Computed values

crystal  symmetry  case  theory  remark  DOS within ~0.4 eV of EF [states/eV per atom]
tetragonal La6SnBi  P4/mmm  Ga incorporated on the Sn sublattice, 1 in 4  GGA-PBEsol  -  1.196
Ta7W5  Cmmm  -  BLYP  -  0.819
tetragonal Ba2Zn3In4Sn  P-4m2  Sr incorporated on the Ba sublattice, 25% Sr  r2SCAN+SOC  doubtful: the k-mesh, or the interpolation on it, may be too coarse  0.329
CaCoGa4  P21/m  -  GAM  -  0.532